Calculated properties

antimony sulfoiodide (SbSI) [P21/m], [100] axis strained uniaxially by -0.5%
functional: PBE+D3(BJ)
lattice parameter along the a axis: 9.251 angstrom
b-axis length: 4.050 angstrom
cell length c: 10.11 angstrom
volumetric mass density: 4.922 g/cm^3
mean distance to the closest neighbouring atom: 2.724 angstrom
distance from iodine to the closest atom in its first coordination shell: 3.116 angstrom
expt.: unstrained SbSI (Pnma): density 5.33 g/cm³ (308 K, X-ray)